DFT results

Crystal, Case, Theory, Remark, "Y 3d BE shift due to initial-state effects, relative to the same lattice site in the pristine bulk [eV]"
cubic Y2O3, "Zr–vacancy complex (ZrY–VO), charge -1, on the Y site with 6 O at 2.25 to 2.33 Å, atom: Y with 5 O at 2.23 to 2.34 Å, 2.3 Å from the defect", r2SCAN ΔSCF, "such values missed their lab check, which had only other elements; the ground state's spin is unsure", -0.17